| Crystal | Space group | System | Theory | Remark | Result |
|---|---|---|---|---|---|
| LaAlH₆ | #166 | (112̄0) face, 16.1 Å thick layer | PBEsol | - | calculated Eg^dir 2.579 eV |
| ordered Sn₀.₅Ge₀.₅O₂ | #109 | (110) face, 4.7 Å thick layer | HSE06 | - | calculated Eg^dir 3.566 eV |
| MoSSe | #8 | phosphorus at the sulfur position (site 4 of 4), 1-in-8 replacement | r2SCAN | doubtful: it includes the strain energy of another functional's geometry | energy of substitution 1.7 eV |
| MgO (magnesium monoxide) | - | (110) thin film, about 8 Å thick, with cadmium in place of the outermost magnesium | HSE06@PBE | - | calculated bandgap energy 2.4 eV |
| In2Al5 | C2/m | - | PET-OMat-S (machine-learned potential) | - | V/N 20 Å³/atom |
| CaZn₂As₂ | #164 | (101̄1) face, 6.4 Å thick layer | PW91 | - | EA 3.7 eV |
| B₄N₂PAs | #156 | - | PBE | - | bulk modulus 196 GPa |
| Pt2Se3Te | P3m1 | - | PBE | - | electronic DOS in a window of about ±0.2 eV centered on the Fermi energy 0.288 states/eV per atom |
| PtGe2 | Pnnm | (010) surface, 6.2 Å film | optB86b-vdW | doubtful: it includes the strain energy of another functional's geometry | E_surf 1.3 J/m^2 |
| Sn₃SSe₅ | - | bismuth at the selenium position (site 4 of 5) in a sheet, 1-in-15 replacement | PBEsol | doubtful | WF 5.2 eV |
| ThCu₂ | - | (101̄1) thin film, ≈10-Å-thick layer | PBEsol | - | electronic DOS in a window of about ±0.2 eV centered on the Fermi energy 0.831 states/eV per atom |
| ordered AlP₀.₅As₀.₅ | #160 | (112̄0) face, 17.7 Å thick layer | revTPSS | - | EA 4.5 eV |
| W₂MoS₆ | #8 | neutral hydrogen in an interstitial position, pure-element reservoirs, 36-atom supercell | rVV10 | - | energy of formation 1.8 eV |
| CuPt-type In₀.₅Ga₀.₅As | - | (112̄0) face, 8.3 Å thick layer | r²SCAN+D4 | - | VBM depth below vacuum 5.2 eV |
| NbWMo₂S₈ | #156 | bismuth at the molybdenum position (site 2 of 2), 1-in-6 replacement | LDA | doubtful: it includes the strain energy of another functional's geometry | energy of substitution 5.6 eV |
| AgInI₄ | #10 | 2D form, 2-layer slab | PBE+D3 | - | calculated bandgap energy 0.5 eV |